Pb2NbMoSe4 [Pmm2]
functional: r2SCAN with spin-orbit coupling
Fermi-surface-averaged spin splitting in r²SCAN: 52 meV